Crystal, Space group, Functional, Theoretical VBM–CBM gap [eV]
ordered Hf₀.₇₅Zr₀.₂₅O₂, Pmm2, WC, 4.35